When the reaction O-GaEt2* + H2O → O-GaEt(OH)* + C2H6 (co-reactant's ligand exchange; following O-H* + GaEt3 → O-GaEt2* + C2H6; the grafted Ga is bonded to one O and one OH of the surface) on hydroxylated monoclinic HfO2(-111), with 2.3 terminal OH and 2.3 bridging OH per nm² (1.31 nm² cell) is calculated with ωB97M-V//r2SCAN+rVV10 (remark: r2SCAN+rVV10 missed its lab check on barriers; a higher saddle may lie on the way; the barrier may be largely the molecule's release from another site; the saddle covers only a later part of the step; the saddle covers only part of the step), the backward barrier from the adsorbed products is 2.11 eV.
When the band of the O-H stretch of hydrogen-bonded OH bonded to two Al (the lower in wavenumber of 2 such; 2 modes per cell) at the reacting site before the step O-SiMe3* + TiCl4 → O-TiCl3* + SiMe3Cl (earlier: SiMe3(NMe2) binds at O-H and loses NMe2 as HNMe2) on hydroxylated α-Al2O3(0001) surface with 15.3 bridging OH groups per nm² (1.4 nm² supercell) is calculated with r2SCAN+rVV10 (remark: such values missed their lab check in r2SCAN+rVV10), the intensity-weighted band center in the harmonic approximation is 3589 cm⁻¹ and the harmonic freq. (deuterated, H → D) is 2612 cm⁻¹.